DFT results

With r2SCAN-D4//ωB97X-D3(BJ), we obtain for the gas-phase dissociative electron attachment e⁻ + OsO2F2 → OsO2F⁻ + F (remark: not checked against measurements) a thermochemical threshold energy at 0 K of 1.28 eV.
With HSE06 (relaxed in HSE06), we obtain for chlorine incorporated in place of oxygen in an amorphous InGaZnO₄ network quenched at 3 kelvin per picosecond (oxygen position formerly bound to zinc (1.99 Å) and indium (2.03, 2.05 Å), electron chemical potential at the CBM, atomic references ½Cl₂ and ½O₂) (remark: a learned potential made the glass; not checked against measurements; one site in one model) a formation energy (charge +1) of 1.33 eV.
Calculations on the reaction O-H* + SiH2I2 → O-SiHI2* + H2 on amorphous SiO₂ film surface with an areal OH density of 4.1/nm² (surface cell area 1.45 nm²) with r2SCAN+rVV10 (remark: one patch of a glass that a learned potential made; the slab has a lower form) yield a Bader charge of the reacting Si atom at the transition state of 2.64 e.
With HSE06 hybrid DFT, we obtain for O on N's site next to O on N's site in Si2N2O (space group Cmc21) (in its lowest form at each charge) (remark: not checked against measurements) a relaxation volume (charge -2, Fermi level at the valence band top) of 10.3 Å³, a relaxation volume (charge -2, Fermi level at the conduction band bottom) of -8.2 Å³, a slope of the formation energy with tensile biaxial strain in the (001) plane (charge -2, Fermi level at the valence band top) of -94 meV/% and a slope of the formation energy with tensile strain under uniaxial stress along [100] (charge -2, Fermi level at the valence band top) of -1 meV/%.
Calculations on a surface Co atom (bonded to 7 Si, and to Br of the adsorbate; 0.5 Å below the adsorbate-free surface's top heavy atom) beside adsorbed atomic Br on bare CoSi2(111), ending in a Si-Co-Si trilayer (coverage 0.91 per nm²) with PBEsol ΔSCF on r2SCAN+rVV10 geometries (remark: its lab check passed, but had no case like this) yield a core-level Co 2p3/2 binding-energy shift (relative to the substrate's own line) of -0.30 eV.
Calculations on an N atom (in NH2; bonded to 2 H, and to Si of the surface; donating an H bond to N; one of 2 alike) of reacted N2H4 (split into 2 × NH2 (on Si)) on clean (010)-oriented NiSi surface (Pnma convention, b shorter than a and c) (adsorbate coverage of 0.89 per nm²) with r2SCAN+rVV10 (remark: the thin slab distorts; the surface is metastable, as it has a lower form; other products may be lower) yield a bond length N-H of 1.01 Å, a bond length N-Si (to the surface) of 1.71 Å, a hydrogen-bond length from H to its acceptor (donated to N) of 2.28 Å and a height above the adsorbate-free surface's top heavy atom of 1.7 Å.
Calculations on tetragonal YRu₂P₂ (space group I4/mmm) (relaxed using the r2SCAN functional) with r2SCAN + SOC yield a product ρλ of resistivity and mean free path (constant mean free path, along a) of 20.1 ×10⁻¹⁶ Ω m², a product ρλ of resistivity and mean free path (constant mean free path, along c) of 11.4 ×10⁻¹⁶ Ω m² and a product ρλ of resistivity and mean free path (constant mean free path, from the conductivity's mean over directions) of 16.0 ×10⁻¹⁶ Ω m².
Calculations on As_{Si} in β-Si₃N₄ (charge 0, spin 1/2, about Cs symmetry, nucleus: Si with 4 N at 1.68 to 1.73 Å, 3.02 Å from the atom with the most spin, mean of 2 alike) with PBEsol on HSE06 geometries (remark: this charge is never the stable one) yield a net spin on the atom (in its Voronoi cell) of 0.024 electrons.
Calculations on the reaction SiH3(NiPr2) → SiH2(NiPr2)* + H* (SiH3(NiPr2) = (diisopropylamino)silane) at a full inhibitor layer of butanethiol (bound by BuSH → C4H9* + S* + ½ H2; 2.7 per nm²) on clean (110) facet of W (cell footprint 1.48 nm², gas pressure set to 10 Pa) with transition-state theory on rev-vdW-DF2//r2SCAN+rVV10 (remark: not checked against measurements; a higher saddle may lie on the way; the inhibitors move aside, over an unknown barrier; with estimated vibrations) yield a Arrhenius activation energy of the reaction from the adsorbed state (250 °C) of 0.06 eV, a log10 of the rate constant of the reaction from the adsorbed state in s⁻¹ (250 °C) of 12.5, a log10 of the reverse rate constant in s⁻¹ (250 °C) of 4.2 and a log10 of the reaction probability per collision (250 °C) of 0.0.
With LAK + Boltzmann transport, we obtain for P-3m1 Pt2Al3(01-12) under a thin melt-quenched TiN layer (layer atom density 44 per nm², sample mean (N = 2), simulation cell area 151 Å²) (remark: the same calculation in r2SCAN missed its lab check on pure metals; a learned potential made the layer; so thin a layer can crystallize, which makes the result depend on the cell) a diffuseness 1 - p of electron scattering (share of drift momentum lost, 0 if specular) of 0.877, an added resistivity times thickness per surface of a thick film (averaged over current directions) of 25.55 μΩ cm nm, an added resistivity times thickness per surface of a thick film (current along [2-1-10]) of 19.03 μΩ cm nm and an added resistivity times thickness per surface of a thick film (current along [01-1-1]) of 32.08 μΩ cm nm.
Calculations on the reaction Rh(CH3C(O)CHC(CH2)O)(cod)* → Rh(cod)* + CH3C(O)CHC(CH2)O* on Rh(211) (cod: 1,5-cyclooctadiene) with optB88-vdW//rev-vdW-DF2 (remark: the same calculation in rev-vdW-DF2 missed its lab check) yield an activation barrier from the adsorbed reactant of 0.71 eV.
With a collision-limit estimate on r2SCAN-D4//PBE0-D3(BJ), we obtain for the gas-phase reaction Si(vinyl)(OMe)3 → Si(OMe)3 + vinyl (remark: not checked against measurements) a log10 of an upper bound on the high-pressure rate constant in s⁻¹ (200 °C) of -24.9, a log10 of an upper bound on the high-pressure rate constant in s⁻¹ (300 °C) of -17.2 and a log10 of an upper bound on the high-pressure rate constant in s⁻¹ (400 °C) of -11.8.